{"compound": "gaseous IrMeCl3", "system": "name: trichloro(methyl)iridium", "method": "G0W0@ωB97X-D3(BJ)//ωB97X-D3(BJ)", "remark": "not checked against measurements", "binding energy of occupied level 1 (counted from the highest, with levels of like energy grouped) [eV]": 9.4, "binding energy of occupied level 2 (counted from the highest, with levels of like energy grouped) [eV]": 9.8, "binding energy of occupied level 3 (counted from the highest, with levels of like energy grouped) [eV]": 10.1, "binding energy of occupied level 4 (counted from the highest, with levels of like energy grouped) [eV]": 11.3, "binding energy of occupied level 5 (counted from the highest, with levels of like energy grouped) [eV]": 11.6, "binding energy of occupied level 6 (counted from the highest, with levels of like energy grouped) [eV]": 12.0}
{"compound": "hydroxylated alpha-phase Al2O3 (0001) with 15.3 × 10¹⁴ bridging OH groups per cm²", "system": "C atom (in C4H10AlO4; bonded to H, O and 2 C) of the adsorbed product of the step O-AlMe(OiPr)* + O3 → O-Al(OiPr)(OOOMe)* (earlier: AlMe2(OiPr) monomer binds at O-H and loses Me as CH4), surface coverage 0.73 nm⁻²", "method": "r2SCAN ΔSCF on r2SCAN+rVV10 geometries", "remark": "not checked against measurements; the product may have lower forms", "core-level C 1s binding-energy shift (relative to C bonded to H, O and 2 C in gaseous AlMe2(OiPr)) [eV]": -1.72, "initial-state part of the C 1s shift (relative to C bonded to H, O and 2 C in gaseous AlMe2(OiPr)) [eV]": -0.95, "final-state (screening) part of the C 1s shift (relative to C bonded to H, O and 2 C in gaseous AlMe2(OiPr)) [eV]": -0.77}
{"compound": "beryllium-doped SiGe (F-43m) with a dopant concentration of 7.3×10²⁰ atoms/cm³ (3.12% of the silicon replaced)", "system": "non-SOC calculation, ordered alloy host at its undoped r2SCAN lattice constants, periodic neutral impurity array", "method": "r²SCAN", "remark": "not checked against measurements", "number of free holes per dopant": 2}
{"compound": "gaseous NiCl2(tmeda)", "system": "name: dichloro(tetramethylethylenediamine)nickel", "method": "ωB97M-V//ωB97X-D3(BJ)", "ground-state spin multiplicity": 3}
{"compound": "a-GaZnO (Ga:Zn = 5:1)", "system": "Ga atom (with a share of the trapped electrons; neighbours O at 1.83, 1.90 and 1.95 Å; nearest metal Ga at 2.43 Å; 3.82 Å from the defect) at interstitial H (charge -1; as a hydroxyl; nearest metals Ga at 2.4 Å, Ga at 2.5 Å, Ga at 2.8 Å, Ga at 3.0 Å and Ga at 3.2 Å)", "method": "r²SCAN", "remark": "such values missed their lab check; a learned potential made the glass; metals trap two of the electrons; includes a lasting rearrangement of the glass", "quadrupole coupling C_Q of ⁷¹Ga [MHz]": -21.9, "field-gradient asymmetry η": 0.56}
{"compound": "HCOOH* → HCO* + OH* on ruthenium(0001) with a preadsorbed chd layer of 1.3 molecules per nm²", "system": "1.59 nm² cell, chd: 1,3-cyclohexadiene", "method": "harmonic transition-state theory on optB88-vdW//rev-vdW-DF2", "remark": "the same calculation in rev-vdW-DF2 missed its lab check on clean surfaces' barriers; the search may have missed a lower arrangement of the layer; any barrier to entering the layer is left out", "log10 of the reaction probability per collision from the gas (300 °C, if the layer doesn't block it)": 0.0}
{"compound": "Ni3Si", "space_group": "Pm-3m", "system": "point defect Nb_i", "method": "optB86b-vdW on r2SCAN geometries", "remark": "not checked against measurements; a lower, disordered structure isn't counted; it pushes an atom of Ni off its site", "solution energy (against bulk Nb) [eV]": 3.79}
{"compound": "luzonite Ga3AlAs4", "system": "point defect Ba_Ga, alloy with an ordered atomic arrangement", "method": "DD-RSH-CAM", "distance from the Ba atom to its nearest neighbour, As (charge +1) [Å]": 2.88, "displacement of the Ba atom from the lattice site (charge +1) [Å]": 1.06, "distance from the Ba atom to its nearest neighbour, As (charge 0) [Å]": 2.94, "displacement of the Ba atom from the lattice site (charge 0) [Å]": 0.94, "distance from the Ba atom to its nearest neighbour, As (charge -1) [Å]": 2.96, "displacement of the Ba atom from the lattice site (charge -1) [Å]": 0.73}